Simulation summary

compound  space group  system  experimental value  theory  remark  result
GaBP2  P3m1  (11-20) surface plane, film thickness 8.8 Å  -  PBE+D3(BJ)  -  conduction band minimum below the vacuum level 4.33 eV
MgPt2Al  -  thin film exposing the (001) face, approximately 10 Å thick, indexed in the unit cell of the ordered structure  -  LDA+SOC  -  E_vac − EF 4.11 eV
ZrTiS2Se2  Pm  2D sheet, thickness of 2 layers  -  PW91  doubtful  density of electronic states g(E) within roughly 0.2 eV on either side of the Fermi level 0.119 states/eV per atom
A15 V3Ge  -  -  a = 4.769 Å (beta-W type (A15), X-ray diffraction)  r2SCAN  -  length of lattice vector a 4.736 Å
BN  -  O dopant on a N site in a sheet, on 1 of 16 sublattice sites  -  r2SCAN  -  length of lattice vector a 2.501 Å; separation of the outermost nuclei along the surface normal 0.000 Å; average distance from the dopant site to its 3 nearest neighbors 1.495 Å; per-atom area change ΔA/A0 0.106 %
HfTi2GeO8  C222  -  -  MACE-MPA-0 (machine-learned potential)  -  atomic volume 12.1 Å³ per atom
chalcopyrite LiInTe2  -  -  -  PBE  -  enthalpy of formation -0.64 eV per atom
ScAlO3  R3c  -  -  MACE-MPA-0 (machine-learned potential)  -  C44 101.5 GPa; polycrystalline Poisson's ratio ν (Hill average) 0.260
orthorhombic PdSi  -  (100) surface plane, film thickness 11.1 Å  -  PBEsol  -  density of electronic states g(E) within roughly 0.2 eV on either side of the Fermi level 0.367 states/eV per atom
W3Mo2  C2/m  (100) surface plane, film thickness 19.5 Å  -  LDA  -  density of electronic states g(E) within roughly 0.2 eV on either side of the Fermi level 0.696 states/eV per atom
GeSi4C  P3m1  neutral Si vacancy (next to 1 Ge and 3 Si), vs. pure elements, 24 atoms/cell  -  SevenNet-l3i5 (machine-learned potential)  -  E_f 0.91 eV
LuLaTe6  -  2D sheet, +2.4% in-plane biaxial strain  -  revPBE  doubtful  density of electronic states g(E) within roughly 0.4 eV on either side of the Fermi level 0.330 states/eV per atom
Fe2CoNiB2  Fmm2  (110) surface plane, film thickness 3.6 Å  -  r2SCAN  -  total magnetic moment per atom 1.11 μ_B/atom
Au2InSb  P21/m  (010) surface, 8.6 Å film  -  PBE  -  E_vac − EF 4.21 eV
GaAl2NP2  I-4m2  (100) surface, 7.3 Å film  -  LDA  doubtful: it includes the strain energy of another functional's geometry  surface energy σ 0.99 J/m2
TaN  P-62m  (10-10) surface plane, film thickness 11.9 Å  TaN (phase not stated): work function 4.3 eV (film, approximate, gate metal)  revPBE  -  E_vac − EF 4.28 eV
AlN  Fm-3m  (110) surface, 8.6 Å film  -  LDA  doubtful: it includes the strain energy of another functional's geometry  surface energy σ 3.73 J/m2
Si3Ge  Imm2  (010) surface, 6.4 Å film, hydrogen-capped  -  PBE  -  centre-to-centre vertical distance between the film's highest and lowest atoms other than hydrogen 3.955 Å; minimum interatomic distance excluding H atoms 2.355 Å
FeSi2  P4/mmm  neutral B interstitial, 24-atom cell, from the pure elements  -  r2SCAN  doubtful: it includes the strain energy of another functional's geometry  E_f 2.70 eV
Y2Pt2BiSb  R3m  -  -  PET-OMat-S (machine-learned potential)  -  enthalpy of formation -1.11 eV per atom
RuGe  Pm-3m  Au substituting for Ru, 1 in 16  -  optB88-vdW  doubtful: it includes the strain energy of another functional's geometry  ΔE_sub 1.69 eV
NbSSe  R3m  2D sheet, thickness of 2 layers  -  rev-vdW-DF2  -  density of electronic states g(E) within roughly 0.2 eV on either side of the Fermi level 0.934 states/eV per atom
LaRu2Si2  I4/mmm  As dopant on a Si site, on 1 of 10 sublattice sites  -  r2SCAN  -  density of electronic states g(E) within roughly 0.4 eV on either side of the Fermi level 0.425 states/eV per atom
ScSbGe2Se5  P3m1  -  -  LDA  -  atomic volume 22.8 Å³ per atom